First-principles data

C15 NbCo2 (Fd-3m) / DFT-PBEsol / spin moment of Nb: 0.00 μB / spin moment of Co: 0.00 μB
FeNbSb half-Heusler / PBE0 / spin moment of Nb: 0.00 μB / spin moment of Fe: 0.00 μB
Mn2Nb Laves phase / r²SCANh / spin moment of Nb: 0.09 μB / spin moment of Mn: 3.69 μB
lacunar spinel Nb4GaS8 / rev-vdW-DF2 / spin moment of Nb: 0.00 μB
NbCo3 (P63mc) / DFT-HSE06 / spin moment of Nb: 0.44 μB / spin moment of Co: 2.14 μB
A15 AuNb3 / DFT-PBE / spin moment of Nb: 0.00 μB
C14 Laves phase Fe2Nb / HSEsol / spin moment of Nb: 0.51 μB / spin moment of Fe: 3.01 μB